Crystal; Case; Functional; Remark; Result
formation of SiH3 and HCl from SiH4 and a free Cl atom via gas-phase abstraction; -; PBE0-D3(BJ)//ωB97X-D3(BJ); -; enthalpy of reaction at 298 K -56.7 kJ/mol
gas-phase reaction SiCl(CH3)3 + cyclo[NHSiH2NHSiH2] → Si(CH3)3(NHSiH2NHSiH2Cl); "second reactant: a molecular model of a silazane ring of two Si; surface modeled: silicon nitride"; ωB97M-V//ωB97X-D3(BJ); "not checked against measurements; a structure keeps a stray imaginary mode"; "enthalpy of reaction at 298 K -95.0 kJ/mol; ΔG_rxn (100 °C, 1 bar) -39.1 kJ/mol; ΔG_rxn (200 °C, 1 bar) -22.7 kJ/mol; ΔG_rxn (300 °C, 1 bar) -6.3 kJ/mol; ΔG_rxn (400 °C, 1 bar) 10.1 kJ/mol"
gas-phase reaction ZnHEt → Zn + C2H6; -; ωB97M-V//PBE0-D3(BJ); not checked against measurements; "reaction enthalpy at 298 K -47.3 kJ/mol; Gibbs free energy change of the reaction at 298 K and 1 bar -75 kJ/mol; Gibbs free energy change of the reaction at 500 K and 1 bar -93 kJ/mol; Gibbs free energy change of the reaction at 700 K and 1 bar -110 kJ/mol"
the gas-phase oxidative addition Rh(CH2CHCH2)(CO) + HI → RhH(CH2CHCH2)I(CO); -; CCSD(T)//ωB97X-D3(BJ); the same calculation in ωB97M-V missed its lab check on transition metals' reaction enthalpies; enthalpy of reaction at 298 K -152.8 kJ/mol
the gas-phase reaction PH2(OEt) → PH2(OH) + C2H4; -; r2SCAN-D4//PBE0-D3(BJ); not checked against measurements; reaction enthalpy at 298 K 77.6 kJ/mol
gas-phase reaction InH2(tBu) → InH + isobutane; -; PBE0-D3(BJ); not checked against measurements; "reaction enthalpy at 298 K -37.0 kJ/mol; ΔrS(298 K, 1 bar) 117 J/(mol K)"
gas-phase ligand-transfer reaction leading from NbCl5 + Al(N(CH3)2)3 to Nb(N(CH3)2)Cl4 + Al(N(CH3)2)2Cl; -; PBE0-D3(BJ)//ωB97X-D3(BJ); not checked against measurements; enthalpy of reaction at 298 K -87.8 kJ/mol
homogeneous gas reaction ZnCl2 + SiH3 → ZnCl + SiH3Cl (abstraction route); -; r2SCAN-D4//ωB97X-D3(BJ); -; enthalpy of reaction at 298 K -21.9 kJ/mol
the gas-phase reaction SiH3N(C(CH3)(NCH(CH3)2))(CH(CH3)2) → CH3CH(CH3)NC(CH3)NC(CH3)CH3 + SiH4; -; PBE0-D3(BJ); not checked against measurements; "reaction enthalpy at 298 K 139.4 kJ/mol; entropy change of the reaction at 298 K and 1 bar 167 J/(mol K)"
gas-phase reaction AlHCl2 → AlCl2 + H; -; RPBE//PBE0-D3(BJ); not checked against measurements; reaction enthalpy at 298 K 319.2 kJ/mol
gas-phase ligand exchange SiCl4 + SiH2Cl2 → SiHCl3 + SiHCl3; -; CCSD(T)//ωB97X-D3(BJ); not checked against measurements; enthalpy of reaction at 298 K -7.2 kJ/mol
gas-phase reaction SiF3(NEtMe) → SiF3(NHMe) + C2H4; -; PBE0-D3(BJ); not checked against measurements; "reaction enthalpy at 298 K 90.5 kJ/mol; ΔrS(298 K, 1 bar) 169 J/(mol K)"